DFT results

G0W0@HSE06 run on PbMgCd4O2(OH)6F4 (Pm), start: HSE06 finished: minimum direct energy gap Eg from HSE06-based G₀W₀ = 3.68 eV, Eg^dir − Eg (HSE06+G0W0) = 0.02 eV
G0W0@HSE06 run on monoclinic Ga2O3 finished: minimum direct energy gap Eg from HSE06-based G₀W₀ = 5.44 eV, Eg^dir − Eg (HSE06+G0W0) = 0.03 eV; vs experiment: smallest direct gap = 4.9 eV (β, ARPES)
G0W0@HSE06 run on Rb4WS5 (P21/m), start: HSE06 finished: minimum direct energy gap Eg from HSE06-based G₀W₀ = 2.57 eV, Eg^dir − Eg (HSE06+G0W0) = 0.08 eV
G0W0@HSE06 run on Na2ZnH2O (Cmc21) finished: minimum direct energy gap Eg from HSE06-based G₀W₀ = 5.86 eV, Eg^dir − Eg (HSE06+G0W0) = 0.07 eV
G0W0@HSE06 run on CsN3O6 (P1, No. 1) finished: minimum direct energy gap Eg from HSE06-based G₀W₀ = 5.70 eV, Eg^dir − Eg (HSE06+G0W0) = 0.00 eV
G0W0@HSE06 run on ZnTe (R-3, No. 148), start: HSE06 finished: minimum direct energy gap Eg from HSE06-based G₀W₀ = 3.26 eV, Eg^dir − Eg (HSE06+G0W0) = 0.05 eV; vs experiment: ZnTe (cubic, F-43m): band gap = 2.26 eV (300 K)
G0W0@HSE06 run on Sc4Ge4NO2F27 (P1, No. 1), start: HSE06 finished: minimum direct energy gap Eg from HSE06-based G₀W₀ = 5.25 eV, Eg^dir − Eg (HSE06+G0W0) = 0.00 eV
G0W0@HSE06 run on K2ZnO3 (Cmc2_1, No. 36) finished: minimum direct energy gap Eg from HSE06-based G₀W₀ = 5.59 eV, Eg^dir − Eg (HSE06+G0W0) = 0.07 eV
G0W0@HSE06 run on HgNa2SiO4 (Pc, No. 7) finished: minimum direct energy gap Eg from HSE06-based G₀W₀ = 4.62 eV, Eg^dir − Eg (HSE06+G0W0) = 0.07 eV
G0W0@HSE06 run on TlCd5O7H6F5 (P1, No. 1) finished: minimum direct energy gap Eg from HSE06-based G₀W₀ = 4.27 eV, Eg^dir − Eg (HSE06+G0W0) = 0.21 eV
G0W0@HSE06 run on Cd2BiK3O6 (C2/m, No. 12) finished: minimum direct energy gap Eg from HSE06-based G₀W₀ = 3.61 eV, Eg^dir − Eg (HSE06+G0W0) = 0.14 eV
G0W0@HSE06 run on CdCa2O3 (I4/mmm, No. 139) finished: minimum direct energy gap Eg from HSE06-based G₀W₀ = 4.57 eV, Eg^dir − Eg (HSE06+G0W0) = 0.79 eV
G0W0@HSE06 run on Na4PbO4 (Cmcm) finished: minimum direct energy gap Eg from HSE06-based G₀W₀ = 4.30 eV, Eg^dir − Eg (HSE06+G0W0) = 0.00 eV
G0W0@HSE06 run on N3O16Zr4P2HF10 (P1, No. 1) finished: minimum direct energy gap Eg from HSE06-based G₀W₀ = 7.74 eV, Eg^dir − Eg (HSE06+G0W0) = 0.01 eV